r2SCAN on HSE06 geometries run on baddeleyite (ZrO₂), complex of a Mg-on-Zr substitution and a Ta-on-Zr substitution, charge 0, spin 1/2, about C1 symmetry, nucleus: O with 3 Zr at 2.06 to 2.22 Å, 2.64 Å from the atom with the most spin (remark: this charge is never the stable one) finished: ¹⁷O quadrupole coupling constant = -1.61 MHz, atomic spin population (Voronoi partitioning) = 0.080 electrons
DFT-HSE06 run on 4H-SiC (space group P6₃mc), complex of an As-on-Si substitution and a vacant Si site, in its lowest form at each charge (remark: the spin is unsure; not checked against measurements) finished: (−/2−) charge transition level above the VBM = 2.35 eV, ∂(ε(-1/-2) − E_VBM)/∂P = 6 meV/GPa, pressure derivative of the (-1/-2) level depth below the conduction-band minimum = -4 meV/GPa
DFT-HSE06 run on V_O in low-density a-InGaZnO₄ (5.24 g/cm³), Fermi level at the conduction band minimum, against ½O2 (remark: a learned potential made the glass; not checked against measurements) finished: inter-sample standard deviation of the defect formation energy at its most stable site, charge +2 = 0.28 eV
DFT-r2SCAN run on hexagonal GaN, complex of a Ca-on-Ga substitution and a Si-on-Ga substitution, charge 0, C1 symmetry, local vibrational mode: the 9th highest of 9, in a phonon gap (remark: its lab check passed, but had no case like this) finished: change in harmonic wavenumber when the defect's silicon-28 atom is replaced by silicon-30 = -5.8 cm-1, change in harmonic vibrational frequency upon ¹⁵N labeling of one ¹⁴N located 1.80 Å from the Si of the defect = -1.8 cm-1
DFT-HSE06 run on wurtzite AlN, Au-on-Al substitution, charge -1, spin 1/2, about C3v symmetry, nucleus: N with 3 Al at 1.86 Å and 1 Au at 2.15 Å, 2.15 Å from the atom with the most spin finished: p-projected spin magnetization within the atom's PAW sphere = 0.203 electrons
r2SCAN+rVV10 on rev-vdW-DF2 geometries run on clean cobalt (0001) surface, ordered monolayer of the thiol C11H22S (R-SH → RS* + ½ H2, R = undec-10-enyl), 3.81 molecules per nm², 1 per cell (remark: not checked against measurements) finished: ΔE_rxn per molecule (vs uncoated surface + gas, negative if favourable) = -2.54 eV, work function Φ of the uncoated substrate = 5.12 eV
ωB97X-D3(BJ) run on the product complex of the gas-phase protolysis Ni(CH2CHCH2)Cp + H2O2 → Ni(OOH)Cp + CH3CHCH2, singlet finished: S − S(separated reactants) at 298 K and 1 bar = -156.6 J/(mol K), net charge of the first reactant fragment from Hirshfeld population analysis = 0.22 e
LAK on r2SCAN geometries run on a-In–Ga–Zn–O with cation ratio In:Ga:Zn = 2:2:1, O atom (bonded to 2 In and 1 Ga; 3.92 Å from the defect) at interstitial H (charge -1; as a hydroxyl; nearest metals In at 2.6 Å, Ga at 2.7 Å, In at 2.8 Å, Ga at 2.8 Å and In at 2.8 Å) (remark: such values missed their lab check; a learned potential made the glass; metals trap two of the electrons, and in HSE06 such forms are almost never as stable as charge +1; includes a lasting rearrangement of the glass) finished: electric quadrupole coupling constant C_Q of the O-17 nucleus = 4.74 MHz
DFT-HSE06 run on α-quartz SiO₂, complex of a Zr-on-Si substitution and a vacant O site, net spin 1 μB at charge +1 and 0 μB at charge 0 (remark: one charge is never the lowest (negative U); such barriers missed their lab check, and real ones can be far lower) finished: Marcus-theory energy barrier to electron capture, initial charge +1 = 2.20 eV, classical barrier to hole trapping by the defect in charge state 0, from configuration-coordinate curves = 0.38 eV, activation barrier for capture of a hole at charge 0, Marcus model = 0.24 eV
HSE06//r2SCAN+rVV10 run on clean (2×2) adatom-reconstructed Si(111) surface, with rest atoms, after uptake of 10.4 Cl atoms/nm², reaction 1/2 Cl2(g) → Cl(surface), 1.53 nm² cell (remark: r2SCAN+rVV10 missed its lab check on metals; a rebuilt layer, which a real surface needn't reach) finished: mean reaction energy between zero coverage and this coverage = -2.32 eV, incremental reaction energy, averaged from 7.8 per nm² up to this coverage = -1.66 eV
DFT-HSE06 run on hexagonal La₂O₃ (space group P3̄m1), complex of an Al-on-La substitution and an Y-on-La substitution, charge -1, spin 1/2, about Cs symmetry, nucleus: Al with 4 O at 1.78 to 1.82 Å, 1 Y at 3.19 Å and 2 La at 3.24 Å, part of the defect, 3.19 Å from the atom with the most spin finished: ²⁷Al nuclear quadrupole coupling constant (NQCC) = 8.87 MHz, nuclear quadrupole coupling asymmetry η = 0.10, atomic spin population (Voronoi partitioning) = 0.004 electrons, s-orbital spin population in the atom's PAW sphere = 0.002 electrons, p-projected spin magnetization within the atom's PAW sphere = 0.001 electrons, N_d↑ − N_d↓ in the atom's PAW sphere = 0.001 electrons
optB88-vdW on rev-vdW-DF2 geometries run on bare m-HfO₂(001) surface, ordered monolayer of the sulfonic acid C10H5F17O3S (R-SO3H → RSO3* + H*, R = 1H,1H,2H,2H-perfluorodecyl, H* on a surface anion), 1.9 molecules per nm², 1 per cell (remark: not checked against measurements; the surface may rebuild to a lower form; includes a rearrangement of the surface) finished: ΔE_rxn per molecule (vs uncoated surface + gas, negative if favourable) = -4.37 eV
a mean-field microkinetic model on rev-vdW-DF2 (worse than guessing on published processes) run on thermal ALD of Rh on Rh(100) from [RhCl(PF3)2]2, then H2O, doses: 10 Pa for 2 s then 100 Pa for 10 s, with 5 s purges (remark: this model missed its lab check; saturation is unsure, as dense layers rebuild the surface; no growth of Rh, with solid RhO2 favoured; that may be false, as this functional puts deposition too far uphill) finished: net GPC (Rh, 200 °C) = 0.00 atoms/nm², net GPC (Rh, 300 °C) = 0.054 atoms/nm²
HISS run on alpha-Al₂O₃, Fe interstitial defect, net spin 1 μB at charge -1 and 2 μB at charge -2 (remark: one charge is never the lowest (negative U); the spin is unsure; a lower electronic state was found; one vibration describes it poorly; from an extrapolated curve; such values missed their lab check) finished: Huang–Rhys S of the final charge state -2 after a vertical transition at the geometry of charge state -1 = 59
DFT-r2SCAN run on ruthenium substituted for aluminum at the coincidence-site-lattice (CSL) interface of Al₃Sc(111) and Ti(0001), one solute atom per 0.87 nm², matched at 1:4 surface cells, rotated by 0°, Ti strained by -1.6% and -1.6% (remark: not checked against measurements; an idealized interface, with no sites tried inside the Ti; the conductor would break within itself first) finished: substitutional-solute segregation energy to the Al₃Sc fracture surface from bulk Al₃Sc (negative for favorable segregation) = 0.39 eV
DFT-r2SCAN run on interstitial O in amorphous In-Zn-O with an In/Zn atomic ratio of 1/1, at a site where it rests at charge 0 as a peroxide ion, with O bonded to In at 2.19 Å, In at 2.23 Å, In at 2.30 Å, and O bonded to Zn at 1.99 Å, In at 2.27 Å (remark: a learned potential made the glass; not checked against measurements, and a related check on crystals missed; a single hole may be bound too weakly; one site in one model; includes a lasting rearrangement of the glass) finished: (−/2−) charge transition level above the VBM = 0.22 eV